First-principles data

TiPdSi₂ in #26, (010) surface plane, thickness t = 4.8 Å; GGA-PBEsol; surface formation energy 1.44 J/m2
CSi₃ in #160, (112̄0) surface plane, thickness t = 6.8 Å; PET-OMat-S (machine-learned potential); surface formation energy 0.92 J/m2
ordered Ga₀.₇₅Al₀.₂₅As in #8, (010) surface plane, thickness t = 9.9 Å; GGA-PBE (remark: doubtful: it includes the strain energy of another functional's geometry); surface formation energy 0.54 J/m2
α-cristobalite germanium oxide, (100) surface plane, thickness t = 9.9 Å; MACE-MPA-0+D3(BJ) (machine-learned potential); surface formation energy 0.66 J/m2
WGeSi in #107, (110) surface plane, thickness t = 11.5 Å; GGA-PBE (remark: doubtful: it includes the strain energy of another functional's geometry); surface formation energy 1.95 J/m2
ordered Sr₀.₂₅Ca₀.₇₅O in #12, (010) surface plane, thickness t = 5.2 Å; MACE-MPA-0+D3(BJ) (machine-learned potential); surface formation energy 1.75 J/m2
LiZn₃ in #194, (0001) surface plane, thickness t = 8.7 Å; GGA-PBEsol (remark: doubtful: it includes the strain energy of another functional's geometry); surface formation energy 0.96 J/m2
BaIr₂P₂ in #139, (101) surface plane, thickness t = 3.8 Å; PET-OMAD-S (machine-learned potential); surface formation energy 1.17 J/m2
Hf₂RuNi in #123, (110) surface plane, thickness t = 4.5 Å; WC (remark: doubtful: it includes the strain energy of another functional's geometry); surface formation energy 2.06 J/m2
CuGaAsCl in #9, (010) surface plane, thickness t = 7.9 Å; GGA-PBE; surface formation energy 0.17 J/m2
ScTaFeCo in #99, (110) surface plane, thickness t = 6.5 Å; SevenNet-l3i5 (machine-learned potential); surface formation energy 1.52 J/m2
TiNbC₂ in #166, (101̄0) surface plane, thickness t = 3.6 Å; r²SCAN (remark: doubtful: it includes the strain energy of another functional's geometry); surface formation energy 2.91 J/m2
aluminium sulphide (Al₂S₃) in #167, (0001) surface plane, thickness t = 8.2 Å; LDA (remark: doubtful: it includes the strain energy of another functional's geometry); surface formation energy 0.26 J/m2
GeSiN₂O in #4, (100) surface plane, thickness t = 19.2 Å; PBE+D3(BJ) (remark: doubtful: it includes the strain energy of another functional's geometry); surface formation energy 1.83 J/m2
AuCuSb₂ in #164, (101̄0) surface plane, thickness t = 14.9 Å; PET-OMAD-S (machine-learned potential); surface formation energy 0.54 J/m2
CoNiAl₂ in #4, (100) surface plane, thickness t = 9.1 Å; PET-OMat-S (machine-learned potential); surface formation energy 1.82 J/m2
IrPtSi₂ in #11, (001) surface plane, thickness t = 18.3 Å; MACE-MPA-0 (machine-learned potential); surface formation energy 1.65 J/m2
LiCaN in #62, (010) surface plane, thickness t = 3.6 Å; TPSS (remark: doubtful: it includes the strain energy of another functional's geometry); surface formation energy 0.83 J/m2
FeAsS in P21/c, (010) surface, 8.4 Å film; GGA-PBEsol (remark: doubtful); surface formation energy 1.47 J/m2
SrGa₂Al₂ in #12, (010) surface plane, thickness t = 6.6 Å; PET-OMat-S (machine-learned potential); surface formation energy 0.69 J/m2
rock-salt InN in Fm-3m, (110) surface, 9.9 Å film; r²SCAN; surface formation energy 1.80 J/m2
InGaN2 in R3m, (11-20) surface, 6.7 Å film; PET-MAD-S 1.6 (machine-learned potential); surface formation energy 1.46 J/m2
calcium dichloride (CaCl₂) in #225, (111) surface plane, thickness t = 3.8 Å; PET-OMAD-S (machine-learned potential); surface formation energy 0.20 J/m2
dhcp copper, (0001) surface plane, thickness t = 18.7 Å; PET-OMAD-S (machine-learned potential); surface formation energy 1.63 J/m2 [observed: Cu (Fm-3m): mean surface energy = 1.75 J/m² (in ultra high vacuum or helium)]
RuAl₂ in #139, (110) surface plane, thickness t = 13.4 Å; LDA (remark: doubtful: it includes the strain energy of another functional's geometry); surface formation energy 2.17 J/m2
akimotoite (MgSiO3) in R-3, (0001) surface, 18.3 Å film; SevenNet-l3i5 (machine-learned potential); surface formation energy 0.97 J/m2
YAl2N3 in P-3m1, (10-10) surface, 10.8 Å film; GGA-PBE; surface formation energy 2.37 J/m2
HfTiO4 in P21212, (010) surface, 10.1 Å film; MACE-MPA-0+D3(BJ) (machine-learned potential); surface formation energy 1.38 J/m2
CdZnSSe in #156, (112̄0) surface plane, thickness t = 4.1 Å; PW91 (remark: doubtful: it includes the strain energy of another functional's geometry); surface formation energy 0.32 J/m2
ordered Cd₀.₅Hg₀.₅Te in #160, (112̄0) surface plane, thickness t = 9.4 Å; revTPSS (remark: doubtful: it includes the strain energy of another functional's geometry); surface formation energy 0.15 J/m2
InGaO₃ in #148, (0001) surface plane, thickness t = 19.1 Å; PET-OMat-S (machine-learned potential); surface formation energy 1.01 J/m2
PtAu in P4/mmm, (110) surface, 10.1 Å film; PET-OMAD-S (machine-learned potential); surface formation energy 1.63 J/m2